Computed values

hydroxylated w-ZnO(0001) with 5.6 bridging OH nm⁻², reaction O-H* + O-ZnCl* → (O)2Zn* + HCl (later ligand exchange; following O-H* + ZnCl2 → O-ZnCl* + HCl; the grafted Zn is bonded to one O and one OH of the surface), calculated in a cell of 1.08 square nanometers | HSE06-D3(BJ)//r²SCAN+rVV10 (remark: the polar slab has an unscreened field; the saddle may be that of another motion) | computed energy gap of the thin slab including surface states at the reaction's saddle point 2.66 eV